Simulation summary

With HSE06 hybrid DFT, we obtain for CdZnIn4O8 (R3m) (-0.8% biaxial strain in the (0001) plane) a lattice constant a of 6.396 Å, a lattice constant c of 15.56 Å, a density of 6.914 g/cm³, a mean distance to the nearest neighbour of 2.110 Å, a shortest distance from In to its first shell of neighbours of 2.087 Å and a longest distance from In to its first shell of neighbours of 2.207 Å.
Calculations on orthorhombic TiAl5 (Amm2) with r2SCAN meta-GGA yield a lattice constant a of 4.655 Å, a lattice constant b of 2.808 Å, a lattice constant c of 14.63 Å, a density of 3.173 g/cm³ and a mean distance to the nearest neighbour of 2.791 Å.